Calculated properties

Compound  Case  Theory  Remark  Energy relative to the adsorbed state O* [eV]
subsurface O_i beneath Al/Ni-terminated NiAl(110)  most favorable subsurface site in the top 2.15 Å for the most weakly adsorbed atom at a coverage of 5.7 O atoms per nm² (4 per supercell), the rest left on the surface  RPBE on rescaled rev-vdW-DF2 geometries  the same calculation in rev-vdW-DF2 missed its lab check on pure metals; reference state: metastable, as a structure with another adatom moved lies lower  1.56